DFT results

Formula; System; Method; Remark; Result
surface reaction Al(C2H5)I2_ads → AlI2_ads + C2H5_ads on Al3Ti(110), Al termination; -; rev-vdW-DF2; -; "length of the breaking Al-C bond in the transition state 2.14 Å; magnitude of the imaginary frequency at the transition state in the rigid-slab approximation 34 cm^-1; net Bader charge of the adsorbate at the transition state -1.13 e; ZPE correction to the forward barrier -0.03 eV"
the reaction Al(C2H5)3Cl* + ScCl2* → Al(C2H5)2Cl* + Sc(C2H5)Cl2* on Al/Sc-terminated Al3Sc(111); -; rev-vdW-DF2; "the saddle is only one stage's, and another may be higher; DFT didn't follow the whole path"; "length of the breaking Al-C bond in the transition state 3.03 Å; TS C···Sc distance (bond formation) 2.29 Å; magnitude of the imaginary frequency at the transition state in the rigid-slab approximation 53 cm^-1; net Bader charge of the adsorbate at the transition state -0.63 e; ZPE correction to the forward barrier -0.03 eV"
Al(CH3)(ads) → Al(ads) + CH3(ads) on Ru(0001); -; rev-vdW-DF2; -; "length of the breaking Al-C bond in the transition state 2.50 Å; magnitude of the imaginary frequency at the transition state in the rigid-slab approximation 166 cm^-1; net Bader charge of the adsorbate at the transition state 0.78 e; ZPE correction to the forward barrier -0.05 eV"
conversion of Al(CH3CH(CH2)CH3)(acac)* to Al(acac)* plus CH3CH(CH2)CH3* on an IrAl(110) slab with a mixed Al/Ir top layer; acac: acetylacetonate; rev-vdW-DF2; -; "length of the breaking Al-C bond in the transition state 3.16 Å; magnitude of the imaginary frequency at the transition state in the rigid-slab approximation 35 cm^-1; net Bader charge of the adsorbate at the transition state 0.93 e; ZPE correction to the forward barrier 0.02 eV"
the reaction Al(CH3CH(CH2)CH3)(EtCp)* → Al(EtCp)* + CH3CH(CH2)CH3* on Al/Ni-terminated NiAl(110); -; rev-vdW-DF2; -; "length of the breaking Al-C bond in the transition state 2.73 Å; magnitude of the imaginary frequency at the transition state in the rigid-slab approximation 78 cm^-1; net Bader charge of the adsorbate at the transition state 0.06 e; ZPE correction to the forward barrier 0.00 eV"
migration of one CH3CH(CH2)CH3 group from surface-bound Al(CH3CH(CH2)CH3)3Cl to surface-bound TaCl4 to produce Al(CH3CH(CH2)CH3)2Cl* and Ta(CH3CH(CH2)CH3)Cl4* on the Al-terminated Al3Ta(110) slab; -; rev-vdW-DF2; the surface itself rearranges; "length of the breaking Al-C bond in the transition state 2.32 Å; TS C···Ta distance (bond formation) 2.52 Å; magnitude of the imaginary frequency at the transition state in the rigid-slab approximation 318 cm^-1; net Bader charge of the adsorbate at the transition state -2.61 e; ZPE correction to the forward barrier 0.06 eV"
the reaction Al(CH3)Cl* → AlCl* + CH3* on W(110); -; rev-vdW-DF2; the barrier may be far too high, as the path may not begin at the reactant's lowest pose; "length of the breaking Al-C bond in the transition state 2.43 Å; magnitude of the imaginary frequency at the transition state in the rigid-slab approximation 85 cm^-1; net Bader charge of the adsorbate at the transition state 0.22 e; ZPE correction to the forward barrier -0.02 eV"
dissociation step *Al(C2H5)2 → *Al(C2H5) + *C2H5 on the Al-terminated (001) facet of theta-phase CuAl2; -; rev-vdW-DF2; -; "length of the breaking Al-C bond in the transition state 2.77 Å; magnitude of the imaginary frequency at the transition state in the rigid-slab approximation 51 cm^-1; net Bader charge of the adsorbate at the transition state -0.25 e; ZPE correction to the forward barrier 0.00 eV"